According to DFT (PBE), Pb2Sn2SeSTe2 (Pm) ((001) in-plane biaxial strain of -1%) has a calculated minimum vertical band gap of 0.231 eV.

At the r2SCAN meta-GGA level, YScGaN3 (P3m1) (remark: without LO-TO splitting) shows a top zone-centre optical mode of 642 1/cm.

According to HSE06@PBE, CsRbF2 (P4/mmm) has a calculated E_gap of 7.23 eV.

According to r2SCAN meta-GGA, hcp Mg ((10-10) in-plane biaxial strain of -1.5%) has an average DOS within approximately ±0.2 eV of the Fermi level of 0.345 states/eV per atom, an energy difference ΔE with respect to the unstrained lattice of 3.071 meV per atom and an average in-plane normal stress (+ tensile, − compressive) of -1.497 GPa.

According to WC, TaZrSi2 (R-3m) has an atomic volume of 17.8 Å³ per atom.

At the HSE06@PBE level, Hf2SnPtS8 (P2/m) (-0.8% uniaxial strain along [100]) shows a calculated E_gap of 1.50 eV.

According to DFT (PBEsol), SrCaVO4 (I4mm) (-1.6% uniaxial strain along [001]) has an average DOS within approximately ±0.2 eV of the Fermi level of 0.345 states/eV per atom, a spin polarization P close to the Fermi level of 81.87 %, a largest local spin magnetic moment μ_spin of 0.543 μ_B, an energy difference ΔE with respect to the unstrained lattice of 2.280 meV per atom and a uniaxial stress (+ tensile, − compressive) of -3.201 GPa.

At the r2SCAN meta-GGA level, Ba2TiSnO6 (P4/mmm) ((001) in-plane biaxial strain of +1%) shows an a-axis lattice constant of 4.115 angstrom, a c-axis lattice parameter of 8.061 angstrom, a mass per unit volume of 6.535 g/cc, a mean NN distance of 2.180 angstrom, a shortest O–X distance (X in the first shell) of 1.944 angstrom and a distance from oxygen to the furthest atom in its first coordination sphere of 2.087 angstrom.